Computed values

Compound  Space group  Case  Functional  Remark  Result
SnHgS2  P-3m1  -  GGA-PBEsol  -  bulk modulus 24 GPa
Sc8LiMg3  Cm  -  SevenNet-l3i5 (machine-learned potential)  -  transverse speed of sound in a polycrystal 2.758 km/s; elastic Debye temperature 320.0 K
Zn2Ge2P3Bi  C2  -  LDA  -  formation energy 0.02 eV per atom
V2B3  Cmcm  uniaxial strain ∥ [100]: +1%  r2SCAN+rVV10  -  density of states within about 0.2 eV of the Fermi level 0.382 states/eV per atom; energy relative to the unstrained cell 1.221 meV/atom; uniaxial stress, positive in tension 4.626 GPa
VFePt2  P4/mmm  -  PET-OMat-S (machine-learned potential)  -  elastic constant C44 120.8 GPa; Poisson's ratio (Hill average) 0.182; longitudinal speed of sound in a polycrystal 4.294 km/s; transverse speed of sound in a polycrystal 2.677 km/s; elastic Debye temperature 364.8 K
NbCuIn2  P4/mmm  -  HSE06  -  elastic Debye temperature 342.4 K
WMoAl10  P312  -  SG4  -  density of states within about 0.4 eV of the Fermi level 0.183 states/eV per atom
ZnCuAg4  C2/m  -  r²SCAN  -  lowest optical phonon at the zone centre (negative if imaginary) 45.46 cm⁻¹
SnTe  P3m1  -  r²SCAN  -  density of states within about 0.4 eV of the Fermi level 0.110 states/eV per atom
Co3PtN  Pm-3m  under biaxial strain of +2% in the (001) plane  LDA  -  net magnetic moment 1.03 μB per atom
Y2NiZnSi2  Pmm2  -  HSEsol  without LO-TO splitting  highest zone-center phonon frequency 370 cm⁻¹
Ni2AuZn3  P4/mmm  cell parameters taken from Ni2AuCu3  rSCAN  doubtful  density of states within about 0.2 eV of the Fermi level 0.400 states/eV per atom